DFT results

N vacancy near the interface of SiO2 on Si3N4 (model 2), 6.3 Å deep in the a-Si3N4 layer measured from interface 2, bonded to 3 Si by TASK (remark: one site in one model; a metastable level in HSE06; the defect moves or rebonds away from this site; not converged with the cell's size; the same calculation in HSE06 missed its lab check) → -1/-2 CTL referenced to the VBM of amorphous Si3N4 3.47 eV
CH2CHNH2(ads) → CHCHNH2(ads) + H(ads) on CoSi2(110) with mixed Co/Si termination by rev-vdW-DF2 (remark: this method missed its lab check) → activation energy (Ea) relative to the adsorbed reactant state 0.91 eV, apparent activation energy relative to the gas-phase reactant -0.62 eV
antipolar orthorhombic (Pbca) HfO2 with Sr on 6.25% of the cation sites and W on 6.25% of the cation sites, stress-free, one quasi-random Hf28Sr2W2O64 cell by HSE06 on r2SCAN+rVV10 geometries (remark: not checked against measurements) → energy difference from the polar Pca2_1 phase, E − E(Pca2_1) -9.7 meV per formula unit
one Cl atom replacing one O atom in amorphous In-Zn oxide (In:Zn atomic ratio 1:2), avg. over sites by r2SCAN + transition-state theory (remark: a learned potential made the glass; not checked against measurements; a lower hop is often missed; one hop doesn't show how mobile it is) → log10(rate/s⁻¹) of the lowest-barrier Cl hop to a new site, q = +1, T = 100 °C -13.0, log10(rate/s⁻¹) of the lowest-barrier Cl hop to a new site, q = +1, T = 250 °C -5.5, log10(rate/s⁻¹) of the lowest-barrier Cl hop to a new site, q = +1, T = 400 °C -1.4
single Pd atom adsorbed on bare Si(100) in the p(2×2) asymmetric-dimer reconstruction, without surface reaction by rev-vdW-DF2 (remark: the same calculation in r2SCAN+rVV10 missed its lab check; an atom lies within the surface; the intact adatom is only metastable) → Eb = E_slab + E_atom − E_slab+atom 3.89 eV
heavily doped ZnTe (F-43m) with 3.12% substitution of Zn by Cu ([Cu] = 5.6×10²⁰ cm⁻³), ordered doping with neutral centers, lattice parameters constrained to undoped r2SCAN+rVV10 values, excluding spin-orbit coupling by DFT (r2SCAN) (remark: the same calculation in HSE06 missed its lab check) → shift of the absorption edge to higher energy 0.162 eV, hole effective mass from the plasma frequency 0.566 m0, ωp (unscreened) 1.16 eV
the transition state of the gas-phase ligand exchange BCl(CH2CH3)2 + Zn(C2H5)2 → B(CH2CH3)3 + Zn(C2H5)Cl, singlet path by ωB97X-D3(BJ) → length of the developing zinc–chlorine bond 2.52 Å, Mayer bond order of the developing zinc–chlorine bond 0.30
dangling bond on a Ga atom back-bonded to two Sb and one O, near the interface between Al2O3 and GaSb(001) terminated by Ga, 0.2 Å into the GaSb from interface 1, the upper cation-terminated (001) face of GaSb against Al2O3, total charge 0, reaction: Ga• + H2 → Ga-H + H by hybrid DFT (HSE06) (remark: one path at one site in one model; not checked against measurements) → reaction energy from isolated reactants to isolated products 1.63 eV
fluorinated bixbyite In2O3(111), with 3.4 bridging F per nm², O atom (in C5HF6O2; bonded to C, and to In of the surface; one of 2 alike) of reacted hexafluoroacetylacetone (enol) (split into C5HF6O2 (on In) and H (on O)), coverage 0.56 per nm² by r2SCAN on r2SCAN+rVV10 geometries (remark: other products may be lower) → net Bader charge of the oxygen atom in the ground state -1.21 e, Bader charge on O in the core-hole state, including the charge of the hole -0.74 e, Bader electron gain ΔN of the adsorbate in response to core ionization (overestimates the transferred charge) 0.19, range of initial-state O 1s core-level shifts among like atoms (max − min) 0.06 eV
GaN(0001), with three Cl for every four top Ga atoms, ligand transfer Cl* + HCOOH → HCOO* + HCl, which hands HCOO to a top Ga atom (originally bonded to 3 N and 2 Cl), 1.05 nm² cell by RPBE//r2SCAN+rVV10 (remark: not checked against measurements; other bonds change too; the polar slab has an unscreened field; the product has a lower form) → ΔE_rxn (separated reactants → separated products) 0.64 eV
rutile tin(IV) oxide, tin-site chromium (CrSn), charge +2, spin 1, about C2v symmetry, nucleus: Sn with 6 O at 2.05 to 2.16 Å, 3.73 Å from the atom with the most spin, mean of 4 alike by hybrid DFT (HSE06) (remark: the isotropic part lacks core polarization) → principal ¹¹⁹Sn hyperfine coupling constant of smallest magnitude -21.6 MHz, intermediate-magnitude principal value of the ¹¹⁹Sn hyperfine tensor -21.8 MHz, A(¹¹⁹Sn) principal value (largest in magnitude) -25.8 MHz
amorphous In-Ga-Zn oxide (In:Ga:Zn = 3:1:1), Ga atom (bonded to 4 O; 3.86 Å from the defect) at an O vacancy with one H 2.8 Å away (charge -1; as H on metal; the missing O was bonded to 3 In and 1 Ga; the metals nearest to the vacant site are Ga at 1.4 Å, In at 2.0 Å, In at 2.5 Å, In at 3.6 Å and Ga at 3.9 Å) by DFT (r2SCAN) (remark: not checked against measurements; a learned potential made the glass; metals trap two of the electrons, and in HSE06 such forms are almost never as stable as charge +1; without the cell's charged background, about 0.2 eV higher per unit of positive charge; with the core hole its sign may differ) → initial-state Ga 1s core-level shift (CLS) from the mean Ga binding energy in the defect-free film -0.28 eV, initial-state Ga 1s core-level binding energy shift relative to the same atom in the defect-free structure -0.13 eV